Simulation summary

HSE06 run on LiAc2TaO6 (P21/c) finished: calculated band gap = 5.7 eV
r²SCAN+rVV10 run on SrC2O2N2 (C2) finished: volumetric mass density = 3.49 g/cc, energy of cohesion = 6.00 eV per atom